DFT results

PBEsol on r2SCAN geometries gives P substituting for Ti in amorphous Ti47N33O20 (mean over sites) (remark: not checked against measurements; a learned potential made the glass; only 1 site gave a value; sites were chosen for an easy hop of the host's atom) a solute–vacancy binding energy for an adjacent Ti vacancy (positive = attraction) of -0.28 eV and an Ea(vacancy hop) − Ea(Ti self-hop), from barrier difference minus vacancy binding of 0.62 eV.